Simulation summary

We ran LAK on r2SCAN geometries on a Zn atom (bonded to 5 O; to 4 O without the defect; 3.02 Å from the defect) at an O vacancy (charge +2; the missing O was bonded to 1 Ga and 2 Zn; nearest metals Ga at 2.0 Å, Ga at 3.0 Å, Zn at 3.0 Å, Zn at 3.0 Å and Ga at 3.1 Å) in non-crystalline InGaZnO4 formed by cooling at 270 kelvin per picosecond (remark: such values missed their lab check; a learned potential made the glass; includes a lasting rearrangement of the glass) and found that its electric quadrupole interaction constant C_Q(⁶⁷Zn) is 15.5 MHz.